Computed values

Compound; Symmetry; System; Theory; Remark; Substitution energy [eV]
InPd₅; R32; substitutional Au on the Pd site (next to 2 In and 10 Pd), substitution level 1/20; DFT-PBEsol; -; -0.04
PtSe₆Ta₂; -; substitutional Sn on the Ta site in a sheet, substitution level 1/6; r2SCAN-L; doubtful; 3.03
zinc-blende boron arsenide; -; substitutional Cl on the As site, substitution level 1/27; DFT-HSE06; doubtful: it includes the strain energy of another functional's geometry; 5.01
AuCo₂Sc₅; Fmmm; substitutional Ni on the Au site, substitution level 1/4; r2SCAN+rVV10; -; 1.25
Cu₄Si₄Zr₃; C2/m; substitutional W on the Zr site (12-fold site), substitution level 1/9; DFT (LDA); doubtful: it includes the strain energy of another functional's geometry; 2.66
BiPd₉Sn₂; P4/mmm; substitutional Pb on the Sn site, substitution level 1/4; DFT-PBEsol; -; 0.98
L12 MnNi3; Pm-3m; Ir substituting for Ni, 1 in 24; DFT-r2SCAN; -; 0.16
ordered In₀.₇₅Al₀.₂₅As₀.₂₅Sb₀.₇₅; P3m1; substitutional P on the As site, substitution level 1/4; DFT-r2SCAN; -; 0.23
Al₃Cu₃NbTa; P4mm; substitutional Co on the Cu site (next to 2 Al, 6 Cu, 2 Nb and 2 Ta), substitution level 1/12; DFT-PBEsol; -; -0.29
Nb (niobium); -; substitutional Fe, substitution level 1/32; MACE-MPA-0 (machine-learned potential); -; -0.06
WV2O6; P42/mnm; Ta substituting for W, 1 in 4; OFR2; doubtful: it includes the strain energy of another functional's geometry; -2.67
ordered Mg₀.₇₅Hg₀.₂₅Se; P4̄3m; substitutional Ga on the Hg site, substitution level 1/4; DFT-PBEsol; -; 0.15